With r2SCAN meta-GGA, we obtain for a free-standing 1.09 nm thick (110) film of Ir [Fm-3m] (8 atomic layers, with 9.5 N atoms/nm² adsorbed in an ordered layer on the top face) (remark: the adsorbed layer is unstable against desorbing as molecules) a N height above the topmost atom of the film of 0.060 Å and a closest contact distance from adsorbed nitrogen to any iridium atom of 1.93 Å.

Calculations on a substrate-free layer, 0.78 nm thick, parallel to the (111) plane of cubic RuAl [Pm-3m] (9 atomic layers, both faces Al-terminated, with 6.5 N atoms/nm² adsorbed in an ordered layer on the top face) with r2SCAN meta-GGA (remark: the adsorbed layer is unstable against desorbing as molecules) yield a N height above the topmost atom of the film of 0.33 Å, a closest contact distance from adsorbed nitrogen to any ruthenium atom of 1.90 Å and a closest contact distance from adsorbed nitrogen to any aluminum atom of 2.14 Å.

With r2SCAN meta-GGA, we obtain for a free-standing 0.84 nm thick (001) film of NiSi [Pnma] (12 atomic layers, both faces Si-terminated and cut 0.59 Å above the next Ni layer, with 5.9 N atoms/nm² adsorbed in an ordered layer on the top face) a N height above the topmost atom of the film of 0.58 Å, a closest contact distance from adsorbed nitrogen to any silicon atom of 1.77 Å and a closest contact distance from adsorbed nitrogen to any nickel atom of 2.09 Å.

With r2SCAN meta-GGA, we obtain for a substrate-free layer, 1.84 nm thick, parallel to the (111) plane of cubic CoSi2 [Fm-3m] (18 atomic layers, both faces Si-terminated and cut 0.77 Å above the next Co layer, with 8.2 N atoms/nm² adsorbed in an ordered layer on the top face) (remark: the adsorbed layer is unstable against desorbing as molecules) a N height above the topmost atom of the film of 0.42 Å, a closest contact distance from adsorbed nitrogen to any silicon atom of 1.77 Å and a closest contact distance from adsorbed nitrogen to any cobalt atom of 1.91 Å.

With r2SCAN meta-GGA, we obtain for a substrate-free layer, 1.21 nm thick, parallel to the (110) plane of cubic NiAl [Pm-3m] (6 atomic layers, with 8.6 N atoms/nm² adsorbed in an ordered layer on the top face) (remark: the adsorbed layer is unstable against desorbing as molecules) a N height above the topmost atom of the film of 0.62 Å, a closest contact distance from adsorbed nitrogen to any aluminum atom of 1.78 Å and a closest contact distance from adsorbed nitrogen to any nickel atom of 1.79 Å.

With r2SCAN meta-GGA, we obtain for a substrate-free layer, 3.07 nm thick, parallel to the (111) plane of cubic Al3Sc [Pm-3m] (13 atomic layers, with 3.5 N atoms/nm² adsorbed in an ordered layer on the top face) a N height above the topmost atom of the film of 0.62 Å, a closest contact distance from adsorbed nitrogen to any aluminum atom of 1.82 Å and a closest contact distance from adsorbed nitrogen to any scandium atom of 1.98 Å.